L21 InMnCu₂ was studied in r²SCAN, where its density equals 8.39 g/cm³, its energy above competing phases equals 25 meV/atom, its cohesive energy equals 3.41 eV/atom and its states at Fermi level equals 0.34 per eV per atom. Experiment gives it a density of 8.24 g/cm³ (Heusler). wollastonite (calcium metasilicate) [P1̄, No. 2] was studied in r²SCAN, where its density equals 2.91 g/cm³, its energy above competing phases equals -28 meV/atom and its cohesive energy equals 6.33 eV/atom. In the lab, it shows a density of 2.8 g/cm³ (wollastonite, specific gravity of mineral). Within r²SCAN, V5Se2S6 [C2/m] is found to have a density of 4.23 g/cm³, an energy above competing phases of 5 meV/atom and a cohesive energy of 4.70 eV/atom. Bi₂Au₆Ca [P3m1, No. 156] was studied in r²SCAN, where its density equals 14.14 g/cm³, its cohesive energy equals 3.29 eV/atom and its states at Fermi level equals 0.29 per eV per atom. MnMgN₂ [R3̄m, No. 166] was studied in r²SCAN, where its density equals 4.92 g/cm³, its energy above competing phases equals -170 meV/atom and its cohesive energy equals 4.48 eV/atom. Within r²SCAN, AlV₃C₂ [P6₃/mmc, No. 194] is found to have a density of 5.19 g/cm³, an energy above competing phases of 4 meV/atom, a cohesive energy of 6.08 eV/atom and a states at Fermi level of 0.49 per eV per atom. Within r2SCAN+rVV10, IrOs3Te8 [R-3] is found to have a density of 11.18 g/cm³, a cohesive energy of 4.64 eV/atom and a states at Fermi level of 0.204 per eV per atom. Within r²SCAN, PtRhMn₆ [P4/mmm, No. 123] is found to have a density of 9.18 g/cm³, an energy above competing phases of 14 meV/atom, a cohesive energy of 4.20 eV/atom and a states at Fermi level of 0.38 per eV per atom. Within rev-vdW-DF2, Br₃Cl [Amm2, No. 38] is found to have a density of 3.81 g/cm³ and an energy above competing phases of -4 meV/atom. HgAg₂GeTe₄ [I4̄, No. 82] was studied in r2SCAN+rVV10, where its density equals 6.55 g/cm³, its energy above competing phases equals 7 meV/atom and its cohesive energy equals 2.73 eV/atom. Within r2SCAN+D4, HgSH [P2₁/c, No. 14] is found to have a density of 6.31 g/cm³ and an energy above competing phases of 31 meV/atom. Fe₃Nb₂Si [P6₃/mmc, No. 194] was studied in r²SCAN, where its density equals 7.89 g/cm³, its energy above competing phases equals -13 meV/atom, its cohesive energy equals 5.60 eV/atom and its states at Fermi level equals 0.94 per eV per atom. hexagonal TcBaO₃ (treated as non-magnetic) was studied in r²SCAN, where its density equals 7.09 g/cm³, its cohesive energy equals 5.67 eV/atom and its states at Fermi level equals 0.706 per eV per atom. Within OFR2, D03 triiron aluminide is found to have a density of 7.01 g/cm³ and a states at Fermi level of 0.80 per eV per atom. Measurements on it find a density of 6720 kg/m³ (DO3, nominal Fe3Al, alloy listed with about 2.5 wt% Cr and 1 wt% Nb). Within r²SCAN, Zn₇Mo [Fm3̄m, No. 225] is found to have a density of 8.04 g/cm³, an energy above competing phases of 23 meV/atom, a cohesive energy of 2.01 eV/atom and a states at Fermi level of 0.27 per eV per atom. InZn₂AgTe₄ [I4̄2m, No. 121] was studied in r2SCAN+rVV10, where its density equals 5.85 g/cm³, its energy above competing phases equals 10 meV/atom and its cohesive energy equals 2.82 eV/atom. Al₃Cu₇Y₂ [P2/m, No. 10] was studied in r²SCAN, where its density equals 6.34 g/cm³, its cohesive energy equals 4.25 eV/atom and its states at Fermi level equals 0.407 per eV per atom. Within r²SCAN, Pu₂LaO₆ [Immm, No. 71] is found to have a density of 9.88 g/cm³, an energy above competing phases of 43 meV/atom, a cohesive energy of 6.51 eV/atom and a states at Fermi level of 0.07 per eV per atom. Within r²SCAN, Al₅Mn [R3̄c, No. 167] is found to have a density of 3.51 g/cm³, an energy above competing phases of 49 meV/atom, a cohesive energy of 3.64 eV/atom and a states at Fermi level of 0.41 per eV per atom. ReWTa₂ [Fm3̄m, No. 225] was studied in r²SCAN, where its density equals 18.45 g/cm³, its energy above competing phases equals 16 meV/atom, its cohesive energy equals 8.17 eV/atom and its states at Fermi level equals 0.42 per eV per atom. Within r²SCAN, Al₃AuTa₂ [P6₃/mmc, No. 194] is found to have a density of 11.24 g/cm³, an energy above competing phases of -39 meV/atom, a cohesive energy of 5.45 eV/atom and a states at Fermi level of 0.21 per eV per atom. Ba6Ga5N [R-3c] was studied in r²SCAN, where its density equals 5.21 g/cm³, its energy above competing phases equals -37 meV/atom, its cohesive energy equals 3.17 eV/atom and its states at Fermi level equals 0.55 per eV per atom. Experiment gives it a density of 5.21 g/cm³ (trigonal, calculated from X-ray cell). Within r²SCAN, Mg₃KRb₂H₉ [P6₃/mmc, No. 194] is found to have a density of 2.32 g/cm³, an energy above competing phases of 5 meV/atom and a cohesive energy of 2.24 eV/atom. Mn₃Mo₃B₈ [Pmm2, No. 25] was studied in r²SCAN, where its density equals 7.00 g/cm³, its energy above competing phases equals 98 meV/atom, its cohesive energy equals 5.81 eV/atom and its states at Fermi level equals 0.39 per eV per atom. Er2Re3Co [P63/mmc] was studied in r²SCAN, where its density equals 15.04 g/cm³, its energy above competing phases equals 36 meV/atom and its states at Fermi level equals 0.69 per eV per atom. V₂GeN [P6₃/mmc, No. 194] was studied in r²SCAN, where its density equals 6.58 g/cm³, its energy above competing phases equals 50 meV/atom, its cohesive energy equals 5.31 eV/atom and its states at Fermi level equals 0.42 per eV per atom. InAu₃Ba₆ [Amm2, No. 38] was studied in r²SCAN, where its density equals 6.53 g/cm³, its energy above competing phases equals 54 meV/atom, its cohesive energy equals 3.05 eV/atom and its states at Fermi level equals 0.90 per eV per atom. Within r²SCAN, L12 Pd₃Mn is found to have a density of 10.46 g/cm³, an energy above competing phases of -1 meV/atom, a cohesive energy of 4.24 eV/atom and a states at Fermi level of 0.79 per eV per atom. Within r²SCAN, rutile titanium dioxide is found to have a density of 4.25 g/cm³ and a cohesive energy of 6.77 eV/atom. In the lab, it shows a density of 4.28 g/cm³ (rutile) and a cohesive energy of 6.63 eV per atom (rutile). Ti₃ON₃ [I4̄3m, No. 217] was studied in r²SCAN, where its density equals 4.49 g/cm³, its energy above competing phases equals 58 meV/atom, its cohesive energy equals 6.54 eV/atom and its states at Fermi level equals 0.20 per eV per atom. Ni₂Sc₃Si₃ [Cmcm, No. 63] was studied in r²SCAN, where its density equals 4.47 g/cm³, its energy above competing phases equals -3 meV/atom, its cohesive energy equals 5.33 eV/atom and its states at Fermi level equals 0.31 per eV per atom. VAgI₃ [Pnma, No. 62] was studied in r²SCAN, where its density equals 5.22 g/cm³, its energy above competing phases equals 73 meV/atom and its cohesive energy equals 2.84 eV/atom.